Calculated properties

| Formula | Case | Theory | Result |
|---|---|---|---|
| intermediate in the aqueous cleavage of the In-P bond of In(OH)2(H2O)-PH2 (a cluster model of InP) by water | 3 further explicit waters, in pure water, hydrolysis; at this point: with the bond whole and no new group other than water on the metal | ωB97M-V/SMD//B3LYP-D4 | In-P WBO (bond to leaving group) 0.44; intrinsic atomic orbital (IAO) charge on the In center 1.49 e; IAO charge q(P) of the leaving atom 0.20 e |
| transition state 1 in the aqueous-phase In–P scission of the InP model cluster InCl2(H2O)-PH2 by HF | 3 further explicit waters, etchant at 1 mol/L, a path on which the metal first binds the new group; at this point: In-F forms and H transfer | ωB97M-V/SMD//B3LYP-D4 | In-P WBO (bond to leaving group) 0.91; intrinsic atomic orbital (IAO) charge on the In center 1.07 e; IAO charge q(P) of the leaving atom -0.24 e; WBI(In–F, forming) 0.14 |
| the first transition state in the aqueous cleavage of the In-P bond of In(OH)2(H2O)-PH2 (a cluster model of InP) by water | 1 further explicit water, in pure water, hydrolysis; at this point: 3 H transfers | ωB97M-V/SMD//B3LYP-D4 | In-P WBO (bond to leaving group) 0.69; intrinsic atomic orbital (IAO) charge on the In center 1.44 e; IAO charge q(P) of the leaving atom -0.08 e |